Simulation summary

1. PbCdSeTe in R3m, neutral Li interstitial, 28-atom cell: DFT (LDA) computed E_gap (HOMO-LUMO) 0.000 eV